[r²SCAN] beta-GaNaO₂: 1D u_rms(Na) at 0 K = 0.064 Å, 1D u_rms(Ga) at 0 K = 0.038 Å, 1D u_rms(O) at 0 K = 0.059 Å
[r2SCAN + SOC] tetragonal HfO₃Sr, hole transport: peak relaxation-time-normalized power factor at room temperature = 32 ×10¹⁰ W/(m K² s), peak relaxation-time-normalized power factor at 600 K = 58 ×10¹⁰ W/(m K² s), peak relaxation-time-normalized power factor at 900 K = 70 ×10¹⁰ W/(m K² s)